Calculated properties

We ran HSE03+SOC on MgSc2Ir in P4/mmm (on the lattice of MgSc2Ni) and found that its calculated E_gap is 0.00 eV.

We ran HSE06 on CoNiAgIr in Pmm2 ([010] axis strained uniaxially by +0.5%) and found that its calculated E_gap is 0.00 eV.